DFT results

Q: What does DFT (PBE) give for Ni3PtSeTe3 [No. 156] (remark: doubtful)?
A: The density of states N(E) averaged over approximately EF ± 0.2 eV is 0.541 states/eV per atom.

Q: What does PET-OMAD-S (machine-learned potential) give for ordered Ta0.625Nb0.375C [No. 160]?
A: The elastic constant C44 is 192.5 GPa, the VRH Poisson's ratio is 0.285, the polycrystalline longitudinal elastic wave velocity vl is 6.354 km/s, the transverse sound velocity vt of the polycrystalline aggregate is 3.483 km/s and the Debye temperature from elastic constants is 520.2 K.

Q: What does PET-OMat-S (machine-learned potential) give for ordered PbS0.5Te0.5 [No. 12]?
A: The atomic volume is 31.2 Å³/atom.

Q: What does PBE+D3(BJ) give for trigonal Te [P3121] (+3% biaxial strain in the (0001) plane)?
A: The lowest Γ-point phonon frequency excluding acoustic modes (imaginary reported as negative) is 80.99 cm^-1.